Computed values

- Pd3Ca2Si (space group R-3m, #166): DFT-PBEsol square-wire resistivity ρ (w = 8 nm, T = 300 K) 20.0 μΩ cm
- Os2BaP2 (space group I4/mmm, #139): DFT-PBEsol square-wire resistivity ρ (w = 8 nm, T = 300 K) 46.4 μΩ cm